{"compound": "W at the Σ5 (310)[001] symmetric tilt grain boundary in fcc Cu", "system": "one solute atom per 0.81 nm²", "method": "DFT (PBEsol)", "remark": "the same calculation in r2SCAN missed its lab check", "segregation energy from a substitutional site in bulk Cu (negative if bound) (most stable site) [eV]": -0.72}